{"compound": "interstitial H at an asymmetric Σ75 (3 -4 0)/(2 -11 10) GB in fcc Cu, 52.2°", "system": "site no. 137 of 151 in order of increasing energy from a machine-learning potential, 1.04 solutes per nm²", "method": "r²SCAN", "remark": "not checked against measurements", "segregation energy relative to the most stable bulk Cu site (negative = bound) [eV]": 0.20}